We ran r2SCAN+rVV10 on GaCl$_3$ adsorbed on α-cristobalite SiO$_2$(101) with 2.4 –OSi(CH3)3 and 2.4 –OH per nm² (molecular adsorption, coverage 0.61 nm⁻²) (remark: not checked against measurements; distant slab atoms move, so it may depend on the cell's size; one of several forms of this termination; counts from the monomer, though the vapour can be largely dimers) and found that its E$_{slab}$+ads − E$_{slab}$ − E$_{ads}$,free is -1.20 eV.
When SiHMe3 adsorbed on bare Pt(111) (coverage 0.94 per nm², intact) is calculated with rev-vdW-DF2 (remark: the same calculation in r2SCAN+rVV10 missed its lab check; at best metastable, as a reacted form is lower in r2SCAN+rVV10), the E$_{slab}$+ads − E$_{slab}$ − E$_{ads}$,free is -0.51 eV.
When H2S adsorbed on bare amorphous Al2O3 (coverage 0.90 per nm², intact) is calculated with HSE06-D3//r2SCAN+rVV10 (remark: not checked against measurements; one small patch, and a learned potential made the glass; at best metastable, as a reacted form is lower in r2SCAN+rVV10), the E$_{slab}$+ads − E$_{slab}$ − E$_{ads}$,free is -0.90 eV.
We ran HSE06-D3//r2SCAN+rVV10 on the CF$_3$COOH molecule adsorbed on an amorphous Si$_2$N$_2$O surface bearing 1.7 NH$_2$, 3.4 OH and 3.4 NH per square nanometer (molecular adsorption, coverage 0.85 nm⁻²) (remark: not checked against measurements; one small patch, and a learned potential made the glass; the surface is metastable, as it has a lower form; at best metastable, as a reacted form is lower in r2SCAN+rVV10) and found that its E$_{slab}$+ads − E$_{slab}$ − E$_{ads}$,free is -0.99 eV.
We ran ωB97M-V//r2SCAN+rVV10 on HfCl4 adsorbed on hydroxylated wurtzite ZnO(0001), with 5.6 bridging OH per nm² (coverage 0.92 per nm², intact) (remark: not checked against measurements; the slab has an unscreened polarization field; a bond of the surface opens) and found that its E$_{slab}$+ads − E$_{slab}$ − E$_{ads}$,free is -3.83 eV.
When clean p(2×2) Si(100) with tilted (buckled) surface dimers and adsorbed C$_2$H$_4$ (molecular adsorption, coverage 0.85 nm⁻²) is calculated with r2SCAN+rVV10 (remark: this method missed its lab check), the E$_{slab}$+ads − E$_{slab}$ − E$_{ads}$,free is -2.34 eV.
When the AlCl/Rh(211) adsorption system is calculated with r2SCAN+rVV10//rev-vdW-DF2 (remark: the same calculation in rev-vdW-DF2 missed its lab check; the slab's lower magnetic state isn't used), the chemisorption or physisorption energy (negative if bound) is -4.69 eV and the ΔE$_f$ (vs. Al(s), HCl(g), H$_2$(g)) is -3.93 eV.
When TiCl$_4$ on the bare, symmetric-dimer (2×1)-reconstructed diamond(100) surface (molecular adsorption, coverage 0.99 nm⁻²) is calculated with rev-vdW-DF2//r2SCAN+rVV10 (remark: the same calculation in r2SCAN+rVV10 missed its lab check; partly dissociated, with a bond stretched by over 18%), the E$_{slab}$+ads − E$_{slab}$ − E$_{ads}$,free is -1.54 eV.
We ran r2SCAN+rVV10 on Hf(OMe)4 adsorbed on β-Si3N4(0001) with 6.0 NH2 and 6.0 NH per nm² (molecular adsorption, coverage 0.67 nm⁻²) (remark: not checked against measurements; counts from the monomer, though the vapour can be largely dimers) and found that its E$_{slab}$+ads − E$_{slab}$ − E$_{ads}$,free is -1.24 eV.
When SiI3OH adsorbed on Si-terminated tetragonal WSi2(112) is calculated with optB88-vdW//rev-vdW-DF2 (remark: the same calculation in rev-vdW-DF2 missed its lab check), the chemisorption or physisorption energy (negative if bound) is -0.91 eV and the E$_{form}$ using H$_2$O, SiH$_4$, HI and H$_2$ gases as references is -3.81 eV.
When Zr(NMe2)4 adsorbed on bare Ni(111) (molecular adsorption, coverage 1.20 nm⁻²) is calculated with rev-vdW-DF2 (remark: the same calculation in r2SCAN+rVV10 missed its lab check), the E$_{slab}$+ads − E$_{slab}$ − E$_{ads}$,free is -2.66 eV.
When the NH$_2$ adsorption complex on clean W(110) (molecular adsorption, coverage 0.88 nm⁻²) is calculated with RPA@PBEsol//r2SCAN+rVV10 (remark: not checked against measurements; at best metastable, as a reacted form is lower in r2SCAN+rVV10), the E$_{slab}$+ads − E$_{slab}$ − E$_{ads}$,free is -3.68 eV.
When SiH$_3$Cl/NiSi(111) with mixed Ni/Si termination is calculated with r2SCAN+rVV10//rev-vdW-DF2 (remark: the same calculation in rev-vdW-DF2 missed its lab check), the chemisorption or physisorption energy (negative if bound) is -0.37 eV and the formation energy E$_f$ with respect to gaseous SiH$_4$, HCl and H$_2$ is -1.16 eV.
We ran rev-vdW-DF2//r2SCAN+rVV10 on atomic H adsorbed on hydroxylated monoclinic HfO2(-111), with 2.3 terminal OH and 2.3 bridging OH per nm² (coverage of 0.76 nm⁻²) (remark: not checked against measurements; a bond of the surface opens) and found that its E$_{slab}$+ads − E$_{slab}$ − E$_{ads}$,free is -0.88 eV and its adsorption energy with respect to 1/2 H$_2$(g) is 1.55 eV.
When HF on clean NiAl(110) (molecular adsorption, coverage 1.08 nm⁻²) is calculated with vdW-DF2 (remark: the same calculation in r2SCAN+rVV10 missed its lab check), the E$_{slab}$+ads − E$_{slab}$ − E$_{ads}$,free is -0.21 eV.
We ran rev-vdW-DF2 on BH2I adsorbed on Mo(321) (remark: this method missed its lab check) and found that its chemisorption or physisorption energy (negative if bound) is -3.35 eV and its formation energy E$_f$ with respect to gaseous BH$_3$, HI and H$_2$ is -4.05 eV.
When trifluoroacetylacetone (enol) adsorbed on Si0.5Ge0.5(100)-(2×1), with one H on each dimer atom (molecular adsorption, coverage 0.82 nm⁻²) is calculated with rev-vdW-DF2//r2SCAN+rVV10 (remark: not checked against measurements; one random arrangement of the alloy; at best metastable, as a reacted form is lower in r2SCAN+rVV10), the E$_{slab}$+ads − E$_{slab}$ − E$_{ads}$,free is -0.34 eV.
We ran r2SCAN+rVV10 on NH$_2$ precursor or reactant on a fluorinated monoclinic ZrO$_2$(-111) surface with 18.0 fluorine atoms per nm² (molecular adsorption, coverage 0.75 nm⁻²) (remark: not checked against measurements; the surface is metastable, as it has a lower form) and found that its E$_{slab}$+ads − E$_{slab}$ − E$_{ads}$,free is -1.11 eV.
When the NO adsorbate on (021)-oriented C49 TiSi$_2$ terminated by its Si plane (lattice constants a < c < b) is calculated with r2SCAN+rVV10//rev-vdW-DF2 (remark: the same calculation in rev-vdW-DF2 missed its lab check; the surface itself rearranges), the chemisorption or physisorption energy (negative if bound) is -2.70 eV and the formation energy E$_f$ with respect to gaseous NH$_3$, H$_2$O and H$_2$ is 1.76 eV.
We ran RPBE//rev-vdW-DF2 on adsorbed SiI$_4$ on Si-terminated NiSi$_2$(111) (remark: the same calculation in rev-vdW-DF2 missed its lab check; an adsorbate has partly split) and found that its chemisorption or physisorption energy (negative if bound) is 0.41 eV and its formation energy E$_f$ with respect to gaseous HI, SiH$_4$ and H$_2$ is -1.91 eV.
When HfCl4 adsorbed on fluorinated rutile SnO2(110), with 4.7 terminal F and 4.7 bridging F per nm² (coverage 0.78 per nm², intact) is calculated with ωB97M-V//r2SCAN+rVV10 (remark: not checked against measurements; partly dissociated, with a bond stretched by over 18%; depends on the slab's thickness; a bond of the surface opens), the E$_{slab}$+ads − E$_{slab}$ − E$_{ads}$,free is -1.50 eV.
We ran r2SCAN+rVV10 on N$_2$O on free-standing monolayer MoS$_2$ with 1/16 of the top-layer S atoms removed (molecular adsorption, coverage 0.72 nm⁻²) (remark: not checked against measurements; at best metastable, as a reacted form is lower in r2SCAN+rVV10) and found that its E$_{slab}$+ads − E$_{slab}$ − E$_{ads}$,free is -1.93 eV.
When H$_2$S on clean InP(110) (molecular adsorption, coverage 0.68 nm⁻²) is calculated with RPA@PBEsol//r2SCAN+rVV10 (remark: this method missed its lab check), the E$_{slab}$+ads − E$_{slab}$ − E$_{ads}$,free is -0.66 eV.
When Ti(NMe2)4 adsorbed on bare CoSi2(111), ending in a Si-Co-Si trilayer (molecular adsorption, coverage 0.91 nm⁻²) is calculated with vdW-DF2 (remark: not checked against measurements), the E$_{slab}$+ads − E$_{slab}$ − E$_{ads}$,free is -0.76 eV.